First-principles data

According to r2SCAN meta-GGA, the (010) surface of V5B6 (Cmmm) has a surface energy of 3.94 J/m2.
At the r2SCAN+rVV10 level, Pm-3m LaB6(111) on P-3m1 MgBr2(0001) shows a shortest distance across of 3.27 Å and an interface dipole of 0.340 eV.
According to r2SCAN+rVV10 with HSE06 band edges, an Ag(111) (Fm-3m) contact to CdF2(111) (Fm-3m), coincidence cell 2 (remark: this method failed a lab check: a barrier's change between two metals on one substrate) has an electron barrier of 0.443 eV and a hole barrier of 4.78 eV.
According to r2SCAN+rVV10, Ag(111) (Fm-3m) on BaTe(100) (Fm-3m) (remark: this method failed a lab check: work of separation) has a work of separation of 0.792 J/m².